- hydrogen-terminated Si(001) 2×1 surface, band of the bend of SiH bonded to two Si and Sn (the higher in wavenumber of 2 such; one mode per cell) at the reacting site after the step H* + H* → H2(g) (at neighbouring atoms of two dimers in one row (Si-H and Sn-H)), lateral cell size 2.4 nm²: DFT (PBEsol) (remark: not checked against measurements; the product may have lower forms) infrared intensity per cell for polarization perpendicular to the surface 0.0 km/mol
- elementary step RuH2(PF3)4* → RuH2(PF3)3* + PF3* over the Al termination of RuAl(100) in the presence of preadsorbed hydrogen (13.6 atoms/nm²), simulation cell of 1.61 nm² in the surface plane: optB88-vdW//rev-vdW-DF2 (remark: the same calculation in rev-vdW-DF2 missed its lab check on clean surfaces' barriers; any barrier to entering the layer is left out; only an estimate, as no saddle converged) Ea,app (from the gas-phase reactant) -1.22 eV
- wurtzite aluminum nitride (P63mc), Fe replacing Al, +1 charge state, spin-2, near-C_3v symmetry: PBEsol on HSE06 geometries combined contribution of all aluminum atoms to the net spin magnetisation 0.17 electrons, combined contribution of all iron atoms to the net spin magnetisation 3.16 electrons, combined contribution of all nitrogen atoms to the net spin magnetisation 0.67 electrons
- the reaction Sc(Me-amd)3* → Sc(CH3NC(CH3)NCH2)(Me-amd)2* + H* on Sc/Si-terminated ScSi(010) (axes c < a < b), Me-amd: N,N'-dimethylacetamidinate: r2SCAN+rVV10//rev-vdW-DF2 (remark: the same calculation in rev-vdW-DF2 missed its lab check) intrinsic activation energy of the surface step, from the adsorbed reactant 1.21 eV, Ea,app (from the gas-phase reactant) -3.01 eV
- interstitial H near the a-Al2O3/a-SiO2 interface, amorphous Al2O3 layer, 1.5 Å away from interface 1, bonded to 1 oxygen when the charge is +1 and to 2 aluminum when it is -1: r2SCAN meta-GGA (remark: one site in one model; its depth differs with its charge; the same calculation in HSE06 missed its lab check) defect level (+1/-1) above EV of a-Al2O3 2.92 eV
- m-hafnium oxide, pair made of Mg replacing Hf and S replacing O, charge +2, on the O site with 3 Hf at 2.04 to 2.14 Å, atom: Hf with 6 O at 2.02 to 2.24 Å and 1 S at 2.64 Å, 2.3 Å from the defect: r2SCAN meta-GGA ground-state Bader charge of Hf 2.57 e, change in Hf Bader charge relative to the perfect crystal -0.08 e
- pristine β-Ga2O3(010), surface Ga atom (bonded to 5 O, and to O of the adsorbate; 1.6 Å below the adsorbate-free surface's top heavy atom) beside intact adsorbed acetic acid, adsorbate coverage of 0.73 per nm²: r2SCAN on r2SCAN+rVV10 geometries (remark: the surface is metastable, as it has a lower form; at best metastable, as a reacted form is lower; a bond of the surface opens) ground-state Bader charge of Ga 1.98 e, Bader charge of Ga with the core hole (hole charge included) 2.37 e
- the reaction Ru(PhEt)(chd)* → Ru(cyclo[C(CHCH3)CHCHCHCHCH])(chd)* + H* on Ru(10-11), PhEt: ethylbenzene, chd: 1,3-cyclohexadiene: rev-vdW-DF2 (remark: this method missed its lab check; an adsorbed state has a lower form, perhaps behind a barrier) intrinsic activation energy of the surface step, from the adsorbed reactant 0.44 eV
- Mo (Im-3m), Cu-Cu pair (Cu on Mo's site), 108-site supercell: r2SCAN meta-GGA Cu–Cu separation in the most stable configuration found 2.66 Å
- a-InGaZnO4 with 6.9 surface OH sites per nm², band of the bend of OH bonded to two Zn (the lower in wavenumber of 2 such; one mode per cell) at the reacting site before the step O-H* + O-SiH2(NHtBu)* → (O)2SiH2* + tBuNH2 (earlier: SiH2(NHtBu)2 binds at O-H and loses NHtBu as tBuNH2), lateral cell size 1.2 nm²: r2SCAN+rVV10 (remark: such values missed their lab check in r2SCAN+rVV10; one small patch, and a learned potential made the glass; less sure, as it couples to atoms that were held) harmonic frequency 717 1/cm, harmonic freq. (deuterated, H → D) 526 1/cm
- a free-standing (211) film of 5 cation layers cut from antipolar orthorhombic (Pbca) Hf0.5Zr0.5O2, indexed on a 10.0 × 5.2 × 5.1 Å cell, Hf and Zr in alternate planes, at -3% biaxial strain, bare: PBEsol on r2SCAN+rVV10 geometries (remark: not checked against measurements) specific surface energy (mean of both faces, relative to the equally strained crystal) 1.07 J/m2, total energy referenced to the zero-strain bulk monoclinic phase (space group P21/c) 399.5 meV per cation, parent-crystal energy at the film's strain, referenced to the bulk monoclinic P21/c phase at zero strain 116.7 meV per cation, magnitude of the vacuum-level offset between the two faces 0.61 eV
- antipolar orthorhombic (Pbca) ZrO2 doped with 6.25 cat.% Ga, charge-compensated by oxygen vacancies on 1.56% of the O sites, +2% biaxial strain relative to the polar phase's (001) plane, lowest-energy orientation for this phase, one Zr30Ga2O63 SQS cell: DFT-LDA (remark: not checked against measurements) pseudocubic lattice parameter, shortest axis 4.896 Å, median of the three pseudocubic lattice parameters 5.107 Å, length of the longest pseudocubic cell edge 5.301 Å
- amorphous In-Zn-O with In:Zn = 5:1, O atom (bonded to 3 In at 2.04 to 2.09 Å), no defects, quench #5: r2SCAN meta-GGA (remark: such values missed their lab check; a learned potential made the glass) nuclear quadrupole coupling constant C_Q of ¹⁷O 5.16 MHz, asymmetry ηQ of the quadrupole coupling tensor 0.17
- lone tantalum (Ta) atom on free-standing pristine monolayer 1H-WSe2, lattice stretched 2% in both in-plane directions: r2SCAN+rVV10 (remark: this method missed its lab check; the top is a crossing of two electronic states) relative energy of the permeation transition state (reference: isolated atom) -1.78 eV, formation energy of the pass-through transition state, referenced to bulk Ta 6.52 eV
- h-BN (P63/mmc), Al on B's site next to Si on B's site, at the measured lattice, charge 0, spin 1/2, about C1 symmetry, nucleus: N with 1 B at 1.41 Å, 1 Si at 1.68 Å and 1 Al at 1.75 Å, 1.68 Å from the atom with the most spin: r2SCAN on HSE06 geometries quadrupolar coupling constant CQ for nitrogen-14 -2.10 MHz, local spin population from Voronoi analysis 0.093 electrons
- intermediate formed during Si–O scission of Si(OSiH3)(OH)F-OSiH3 (SiO2 model cluster) by H2PO4⁻ in water, 3 further explicit waters, etchant at 1 mol/L, associative path; at this point: adduct: ωB97M-V/SMD//B3LYP-D4 Wiberg bond index of the Si–O bond to the leaving group 0.68, IAO atomic charge at the Si centre 1.91 e, IAO atomic charge on the departing O atom -1.02 e
- bimolecular gas-phase exchange SiH(OCH3)3 + BH3 → SiH2(OCH3)2 + BH2OCH3: PW6B95-D3(BJ)//ωB97X-D3(BJ) (remark: not checked against measurements) ΔHr(T = 298 K) -42.0 kJ/mol
- GaN(10-10), with one NH2 on each top Ga and one H on each top N, band of the bend of NH bonded to Ga and Si (the lower in wavenumber of 2 such; one mode per cell) at the reacting site after the step N-H* + SiMe3(NMe2) → N-SiMe3* + HNMe2, 1.0 nm² cell: rev-vdW-DF2 (remark: the product may have lower forms) harmonic frequency 629 1/cm
- C2H5 adsorbed on the Rh(111) surface with 1.9 preadsorbed Cp ligands per nm², simulation cell of 1.57 nm² in the surface plane: RPBE//rev-vdW-DF2 (remark: the same calculation in rev-vdW-DF2 missed its lab check on clean surfaces; the clean surface's cell may differ in width) change in adsorption energy relative to the clean surface (positive = weaker binding) 0.08 eV
- m-zirconia, Ga replacing Zr, spin-3/2 center with charge +2 and roughly C1 symmetry: HSE06 hybrid DFT (remark: a lower, rearranged state exists) combined contribution of all gallium atoms to the net spin magnetisation -0.01 electrons, combined contribution of all oxygen atoms to the net spin magnetisation 3.11 electrons, combined contribution of all zirconium atoms to the net spin magnetisation -0.10 electrons
- polar orthorhombic (Pca21) Hf0.5Zr0.5O2 with Ba on 6.25% of the cation sites and compensating vacancies on 3.12% of the O sites, clamped to the polar phase's (111) plane at 0% biaxial strain, in its own lowest orientation, one quasi-random Hf15Zr15Ba2O62 cell: DFT-LDA (remark: not checked against measurements) pseudocubic lattice parameter, shortest axis 4.991 Å, median of the three pseudocubic lattice parameters 5.066 Å, length of the longest pseudocubic cell edge 5.240 Å
- α-cristobalite SiO2(101) with 4.9 single silanols per nm², band of the Hf-O stretch of OH bonded to Hf (mixed with the bend of OH bonded to Hf; the 2nd highest in wavenumber of 3 such; one mode per cell) at the reacting site before the step Hf-O-H* + SiH(NMe2)3 → Hf-O-SiH(NMe2)2* + HNMe2 (earlier: HfCl4 binds at O-H and loses Cl as HCl, then H2O replaces the grafted group's Cl with OH, releasing HCl (three times)), 1.6 nm² cell: DFT (PBEsol) (remark: not checked against measurements; less sure, as it couples to atoms that were held; rough, from few k-points) absolute IR intensity A per cell (E ∥ surface, both directions summed) 52 km/mol
- hydroxylated α-Al2O3(0001), with 15.3 bridging OH per nm², reaction O-AlMe(OiPr)* + H2O2 → O-Al(OMe)(OiPr)* + H2O (oxidant's insertion; following O-H* + AlMe2(OiPr) → O-AlMe(OiPr)* + CH4; the grafted Al is bonded to one O and one OH of the surface), 1.37 nm² cell: transition-state theory on ωB97M-V//r2SCAN+rVV10 (remark: not checked against measurements; its electronic state is in doubt) base-10 logarithm of the per-site rate (s⁻¹, per free site) of barrier crossing from the gas at 1 Torr and 200 °C -2.5, base-10 logarithm of the per-site rate (s⁻¹, per free site) of barrier crossing from the gas at 1 Torr and 300 °C -1.8, base-10 logarithm of the per-site rate (s⁻¹, per free site) of barrier crossing from the gas at 1 Torr and 400 °C -1.4, lg(k/s⁻¹), adsorbed state → TS, at 100 °C -3.6, lg(k/s⁻¹), adsorbed state → TS, at 200 °C -0.2, lg(k/s⁻¹), adsorbed state → TS, at 300 °C 2.0
- (Ca, Sn)-codoped w-GaN with Ca on 8.33% and Sn on 8.33% of cation sites, zero stress, one Ga40Ca4Sn4N48 SQS supercell, coherent switching path through the planar layered-hexagonal structure: DFT-LDA (remark: the same calculation in r2SCAN+rVV10 missed its lab check; real films switch at far lower fields) intrinsic coercive field for forward switching, from the steepest slope of the energy path 35.4 MV/cm, backward intrinsic coercive field (maximum-slope estimate from the switching path) 33.3 MV/cm